Compound; System; Functional; Remark; Result
low-density amorphous InGaZnO4 (5.24 g/cm³); "Zn atom (bonded to 4 O; to 5 O without the defect; 2.24 Å from the defect) at an O vacancy holding one H (charge +1; as H on metal; the missing O was bonded to 2 In and 1 Zn; nearest metals In at 2.0 Å, In at 2.1 Å, Zn at 2.2 Å, Zn at 3.1 Å and Ga at 3.2 Å)"; LAK on r2SCAN geometries; "such values missed their lab check; a learned potential made the glass"; quadrupole coupling C_Q of ⁶⁷Zn 25.9 MHz
free-standing (101) slab of monoclinic (P21/c) HfO2 with 12 cation layers; bare surfaces; r2SCAN+rVV10; not checked against measurements; "mean bond length in cation layer 1 (counted from the surface, mean of both faces) 2.021 Å; mean bond length in cation layer 2 (counted from the surface, mean of both faces) 2.105 Å; mean bond length in cation layer 3 (counted from the surface, mean of both faces) 2.123 Å; mean bond length in cation layer 4 (counted from the surface, mean of both faces) 2.124 Å; mean bond length in cation layer 5 (counted from the surface, mean of both faces) 2.124 Å; mean bond length in cation layer 6 (counted from the surface, mean of both faces) 2.124 Å"
monolayer GeSe in the SnS structure; biaxially strained by +4%, homogeneous polarization reversal with the lattice clamped; DFT-LDA; not checked against measurements; switching barrier 44.51 meV per 4-atom cell
gas-phase reaction SiBr2I2 → SiBrI2 + Br; -; r2SCAN+rVV10//PBE0-D3(BJ); not checked against measurements; reaction enthalpy at 298 K 341.8 kJ/mol